The reaction H* → H(g) (desorption of a radical) at a surface C atom on H-covered (000-1) face of 4H-SiC (in-plane supercell area 0.98 nm²) was studied in HSE06-D3(BJ)//r2SCAN+rVV10 (remark: not checked against measurements), where its desorption energy equals 4.46 eV.